First-principles data

We ran r²SCAN on an O atom (bonded to 1 In, 1 Ga and 1 Zn; 2.79 Å from the defect) at an O vacancy (charge +2; the missing O was bonded to 1 In, 1 Ga and 1 Zn; nearest metals In at 2.3 Å, Zn at 2.4 Å, Ga at 2.7 Å, Zn at 2.9 Å and Zn at 3.5 Å) in InGaZnO4 (amorphous, low density, 4.75 g/cm³) (remark: such values missed their lab check; a learned potential made the glass; includes a lasting rearrangement of the glass) and found that its ¹⁷O QCC (C_Q) is 4.48 MHz and its electric-field-gradient (EFG) asymmetry η is 0.60.
We ran r²SCAN on an O atom (bonded to 3 In; 2.75 Å from the defect) at interstitial H (charge +1; as a hydroxyl; nearest metals Zn at 2.3 Å, In at 2.6 Å, In at 2.7 Å, In at 2.8 Å and In at 2.8 Å) in amorphous InZnO_x (In/Zn = 2/1) (remark: such values missed their lab check; a learned potential made the glass) and found that its ¹⁷O QCC (C_Q) is 3.39 MHz and its electric-field-gradient (EFG) asymmetry η is 0.57.
We ran LAK on r2SCAN geometries on an O atom (bonded to 3 In and 1 Ga at 1.88 to 2.48 Å) in amorphous In-Ga-Zn-O (In:Ga:Zn = 2:2:1) (undefected host, quenched structure no. 5) (remark: such values missed their lab check; a learned potential made the glass) and found that its ¹⁷O QCC (C_Q) is -3.48 MHz.
When an O atom (bonded to 2 Ga and 2 Zn; 2.49 Å from the defect) at an O vacancy holding one H (charge +1; as H on metal; the missing O was bonded to 2 Ga and 2 Zn; nearest metals Ga at 1.8 Å, Ga at 2.3 Å, Zn at 2.3 Å, Zn at 2.5 Å and Zn at 3.2 Å) in amorphous In-Ga-Zn-O (In:Ga:Zn = 1:3:6) is calculated with r²SCAN (remark: such values missed their lab check; a learned potential made the glass), the ¹⁷O QCC (C_Q) is -2.66 MHz and the electric-field-gradient (EFG) asymmetry η is 0.64.
We ran HSE06 on r2SCAN geometries on an O atom (bonded to 2 In and 2 Ga at 1.86 to 2.52 Å) in amorphous In-Ga-Zn-O (In:Ga:Zn = 3:1:2) (undefected host, quenched structure no. 3) (remark: such values missed their lab check; a learned potential made the glass) and found that its ¹⁷O QCC (C_Q) is 3.86 MHz.
When an O atom (bonded to 1 Ga and 2 Zn; 2.46 Å from the defect) at interstitial H (charge -1; as H on metal; nearest metals Ga at 1.5 Å, Ga at 2.3 Å, Zn at 2.5 Å, Zn at 3.0 Å and Ga at 3.1 Å) in amorphous In-Ga-Zn-O (In:Ga:Zn = 1:1:4) is calculated with HSE06 on r2SCAN geometries (remark: such values missed their lab check; a learned potential made the glass; usually not the lowest form at this charge; the sign means little, as η is near 1), the ¹⁷O QCC (C_Q) is 3.90 MHz.
When an O atom (bonded to 2 In and 2 Zn; 2.80 Å from the defect) at interstitial H (charge -1; as H on metal; nearest metals Zn at 1.7 Å, In at 1.8 Å, Zn at 2.5 Å, In at 2.8 Å and Zn at 3.3 Å) in amorphous InZnO_x (In/Zn = 1/1) is calculated with r²SCAN (remark: such values missed their lab check; a learned potential made the glass; usually not the lowest form at this charge; the sign means little, as η is near 1), the ¹⁷O QCC (C_Q) is -3.28 MHz and the electric-field-gradient (EFG) asymmetry η is 0.99.
We ran LAK on r2SCAN geometries on an O atom (bonded to 2 In and 1 Ga; 2.89 Å from the defect) at interstitial H (charge -1; as a hydroxyl; nearest metals Zn at 2.3 Å, Ga at 2.4 Å, Ga at 2.4 Å, In at 2.8 Å and In at 3.2 Å) in amorphous In-Ga-Zn-O (In:Ga:Zn = 1:3:2) (remark: such values missed their lab check; a learned potential made the glass; metals trap two of the electrons, and in HSE06 such forms are almost never as stable as charge +1; includes a lasting rearrangement of the glass) and found that its ¹⁷O QCC (C_Q) is 5.27 MHz.
When an O atom (bonded to 4 Zn; to 5 Zn without the defect; 3.94 Å from the defect) at an O vacancy holding one H (charge -1; as H on metal; the missing O was bonded to 4 Zn; nearest metals Zn at 1.8 Å, Zn at 1.8 Å, Zn at 2.2 Å, Zn at 2.7 Å and Zn at 3.3 Å) in amorphous GaZnO_x (Ga/Zn = 1/5) is calculated with LAK on r2SCAN geometries (remark: such values missed their lab check; a learned potential made the glass; metals trap two of the electrons, and in HSE06 such forms are almost never as stable as charge +1; the sign means little, as η is near 1), the ¹⁷O QCC (C_Q) is -1.92 MHz.
We ran r²SCAN on an O atom (bonded to 4 In; 2.92 Å from the defect) at an O vacancy holding one H (charge +1; as H on metal; the missing O was bonded to 3 In; nearest metals In at 1.9 Å, In at 2.0 Å, In at 2.9 Å, In at 3.6 Å and In at 3.7 Å) in amorphous-phase In2O3 (remark: such values missed their lab check; a learned potential made the glass) and found that its ¹⁷O QCC (C_Q) is -3.02 MHz and its electric-field-gradient (EFG) asymmetry η is 0.17.
When an O atom (bonded to 1 In, 1 Ga and 1 Zn at 1.83 to 2.03 Å) in amorphous In-Ga-Zn oxide (In:Ga:Zn = 4:2:3) (defect-free, quenched sample 4) is calculated with r²SCAN (remark: such values missed their lab check; a learned potential made the glass), the ¹⁷O QCC (C_Q) is 4.09 MHz and the electric-field-gradient (EFG) asymmetry η is 0.45.
We ran r²SCAN on an O atom (bonded to 2 In and 2 Zn at 1.97 to 2.24 Å) in amorphous In-Ga-Zn-O (In:Ga:Zn = 2:1:1) (undefected host, quenched structure no. 1) (remark: such values missed their lab check; a learned potential made the glass; the sign means little, as η is near 1) and found that its ¹⁷O QCC (C_Q) is -1.94 MHz and its electric-field-gradient (EFG) asymmetry η is 0.95.